DFT results

| Formula | Space group | System | Method | Remark | ΔE_f [eV] | experiment |
|---|---|---|---|---|---|---|
| beta-germanium(IV) nitride | P6_3/m, No. 176 | neutral copper in an interstitial position, nitrogen-rich, 28 atoms/cell | DFT-PBE | - | 3.10 | - |
| Ag2AlGaTe4 | I-4, No. 82 | neutral aluminum vacancy, 32-atom cell, chemical potentials of the pure elements | PET-OMAD-S+D3(BJ) (machine-learned potential) | - | 2.09 | - |
| NbW2MoS8 | P3m1, No. 156 | neutral tungsten vacancy (site 1 of 2), 36-atom cell, chemical potentials of the pure elements | PBE+D3(BJ) | - | 6.02 | - |
| Mg2AsI | R3m | neutral Mg vacancy (4-fold site), 28-atom cell, from the pure elements | LAK | doubtful: it includes the strain energy of another functional's geometry | 1.30 | - |
| WSSe | P3m1, No. 156 | neutral sulfur vacancy (site 4 of 4), 36-atom cell, chemical potentials of the pure elements | PET-MAD-S 1.6 (machine-learned potential) | doubtful: it includes the strain energy of another functional's geometry | 3.61 | - |
| NbS2Cl2 | C2/m, No. 12 | neutral niobium interstitial, 30-atom cell, chemical potentials of the pure elements | SevenNet-l3i5 (machine-learned potential) | doubtful: it includes the strain energy of another functional's geometry | 0.29 | - |
| α-quartz germania | - | neutral oxygen vacancy, germanium-rich, 27 atoms/cell | DFT (LDA) | - | 0.59 | - |
| Sn3GeO8 | Pmmm, No. 47 | neutral fluorine in an interstitial position, 24-atom cell, chemical potentials of the pure elements | SevenNet-l3i5+D3(BJ) (machine-learned potential) | - | 0.90 | - |
| CoAl5 | P2/m, No. 10 | neutral aluminum-on-cobalt antisite defect, aluminum-rich, 36 atoms/cell | DFT-r2SCAN | doubtful: it includes the strain energy of another functional's geometry | 0.09 | - |
| wurtzite GaN | P63mc | neutral N vacancy, 36-atom cell, Ga-rich | PET-OMat-S (machine-learned potential) | - | 1.78 | - |
| Ag (elemental silver) | - | neutral vacancy, 27-atom cell, chemical potentials of the pure elements | DFT-PBE | - | 0.88 | Ag (Fm-3m): vacancy formation energy = 1.09 eV (near the melting point, equilibrium measurements) |
| PtPdSe2S2 | P2_1, No. 4 | neutral selenium vacancy (site 1 of 2), 24-atom cell, chemical potentials of the pure elements | rev-vdW-DF2 | - | 2.44 | - |
| Cu2AlGaO4 | P-3m1, No. 164 | neutral copper-on-gallium antisite defect, 32-atom cell, chemical potentials of the pure elements | DFT-PBE | - | 3.28 | - |
| wurtzite SiGe | - | neutral silicon-on-germanium antisite defect, silicon-rich, 36 atoms/cell | DFT-r2SCAN | - | 0.03 | - |
| Cd2AsI | R3m | neutral Cd vacancy (4-fold site), 28-atom cell, from the pure elements | DFT-PBE | doubtful: it includes the strain energy of another functional's geometry | 0.67 | - |
| HfSnSSe3 | P3m1, No. 156 | neutral sulfur vacancy, 24-atom cell, chemical potentials of the pure elements | DFT (LDA) | doubtful: it includes the strain energy of another functional's geometry | 4.57 | - |
| HfSSe | Cm | neutral Hf vacancy (next to 3 S and 3 Se), 27-atom cell, from the pure elements | rVV10 | doubtful: it includes the strain energy of another functional's geometry | 6.02 | - |
| GeSi4C5 | I-4m2, No. 119 | neutral carbon interstitial, 50-atom cell, chemical potentials of the pure elements | DFT-PBE | - | 6.16 | - |
| Ge3Si | P3m1 | neutral Si vacancy (site 1 of 3), 36-atom cell, Si-rich | r2SCAN+rVV10 | doubtful: it includes the strain energy of another functional's geometry | 3.17 | - |
| Ge3Si3N8 | R3, No. 146 | neutral nitrogen vacancy (next to 1 Ge and 2 Si), 28-atom cell, chemical potentials of the pure elements | DFT-PBE | - | 3.84 | - |
| AlAs (aluminum arsenide) | - | neutral arsenic-on-aluminum antisite defect, arsenic-rich, 32 atoms/cell | PBEsol+D3(BJ) | doubtful: it includes the strain energy of another functional's geometry | 1.35 | - |
| GeSi2O6 | C2, No. 5 | neutral silicon vacancy, 36-atom cell, chemical potentials of the pure elements | DFT-PBEsol | doubtful: it includes the strain energy of another functional's geometry | 15.12 | - |
| LiMg | Amm2, No. 38 | neutral hydrogen in an interstitial position, in-plane strain: -1.5% biaxial, plane: (10-10), cell size: 32 atoms, μ_Li at the Li-rich limit | MACE-MPA-0 (machine-learned potential) | - | -0.43 | - |
| CdZnS2 | R3m | neutral S vacancy (next to 1 Cd and 3 Zn), 28-atom cell, from the pure elements | DFT-PBEsol | - | 3.28 | - |
| BeZn2S2Te | Imm2, No. 44 | neutral tellurium vacancy, 30-atom cell, chemical potentials of the pure elements | PET-MAD-S 1.6+D3(BJ) (machine-learned potential) | - | 2.57 | - |
| beta-Si3N4 | P63/m | neutral Si vacancy, 28-atom cell, N-rich | vdW-DF | doubtful: it includes the strain energy of another functional's geometry | 7.87 | - |
| Ga5PAs4 | Cm, No. 8 | neutral arsenic vacancy (site 4 of 4), 30-atom cell, chemical potentials of the pure elements | SevenNet-l3i5 (machine-learned potential) | - | 2.61 | - |
| ZrTi3O8 | Cmmm | neutral Zr vacancy, 48-atom cell, from the pure elements | DFT (LDA) | - | 16.35 | - |
| In4GaAlN6 | P3m1, No. 156 | neutral gallium-on-indium antisite defect (site 4 of 4), 36-atom cell, chemical potentials of the pure elements | revPBE+D3(BJ) | doubtful: it includes the strain energy of another functional's geometry | -1.67 | - |
| Ba2SrTi3O9 | P4mm, No. 99 | neutral barium vacancy (site 2 of 2), 30-atom cell, chemical potentials of the pure elements | DFT-r2SCAN | doubtful: it includes the strain energy of another functional's geometry | 9.55 | - |
| KMgP | Cmme | neutral Cu interstitial, under -4.5% of biaxial strain in the (110) plane (on the ordered crystal's own axes), 24-atom cell, from the pure elements | AM05 | doubtful: it includes the strain energy of another functional's geometry | 3.02 | - |
| YSc3In2N6 | Pmm2, No. 25 | neutral scandium vacancy (site 3 of 3), 24-atom cell, chemical potentials of the pure elements | DFT-PBEsol | - | 9.00 | - |